First-principles data

Q: What does HSE give for B_N–N_B in h-boron nitride (P6₃/mmc, #194) (at the measured lattice, charge +1, spin 1/2, about Cs symmetry, nucleus: B with 3 N at 1.37 to 1.45 Å, 1.45 Å from the atom with the most spin) (remark: in a test radical the isotropic part was over 25% off the all-electron value)?
A: The ¹¹B isotropic HFCC is -9.40 MHz and the ¹¹B anisotropic hyperfine constant b (A∥ = a + 2b) is -1.61 MHz.